Simulation summary

Cu(111) on TeO2(101) (paratellurite structure) by r²SCAN+rVV10 (remark: this method failed a lab check: a work of adhesion's change between two substrates) -> work of separation W_sep 0.78 J m⁻², adhesion energy W_ad (capped at twice the metal's surface energy) 0.78 J m⁻², contact angle θ 125 deg
ThTe(100) [Pm-3m] grown on HfTe5(010) [Cmcm] by r²SCAN+rVV10 -> work of separation W_sep 2.70 J m⁻², minimum interfacial distance 3.10 Å, contact potential difference V_CPD -0.56 eV